Computed values

compound  case  theory  remark  onset of the O K-edge absorption (where the cross-section reaches 0.25 Mb) [eV]  centroid of the O K-edge absorption (over 528 to 548 eV) [eV]  peak energy of the O K-edge absorption (1st of 2 peaks) [eV]  peak energy of the O K-edge absorption (2nd of 2 peaks) [eV]
amorphous 1:1:2 indium-gallium-zinc oxide  O atom (neighbours Ga at 1.80 Å (which has 4 O), Zn at 1.91 Å (4 O), Zn at 1.95 Å (4 O)), quenched sample no. 2, free of defects, convolved with a 1 eV broadening function, energies calibrated on the observed peak of ZnO  r2SCAN with half a core hole  such values missed their lab check; a learned potential made the glass  532.27  538.98  537.6  539.7